Computed values

rhombohedral BiB3S6 (R3) by HSE06+D3 → V/N 21 A^3/atom
NaLiSr2F6 (Fm-3m) by r2SCAN meta-GGA → V/N 12 A^3/atom
LiNi2F6 (C2) by r2SCAN+U → E_f -2.3 eV atom⁻¹
tetragonal CuZn2BS4 (I-42m) by r2SCAN meta-GGA → crystallographic density Dx 4.14 g/cc, energy relative to competing phases 20 meV per atom, E_coh 3.80 eV atom⁻¹
orthorhombic Li2ZnSiO4 (C222_1) by DD-r2SCANH with spin-orbit coupling → theoretical bandgap energy 8.0 eV
orthorhombic ThTaN3 (Pnma) by HSE06 hybrid DFT → theoretical smallest valence-to-conduction band separation at the same k-point 1.53 eV
monoclinic NaCrTc2O6 (Cm) by r2SCAN+U → net magnetic moment μ 0.0 Bohr magnetons per atom
tetragonal BaScF5 (P4/nmm) by r2SCAN+rVV10 → crystallographic density Dx 4.73 g/cc, E_coh 5.80 eV atom⁻¹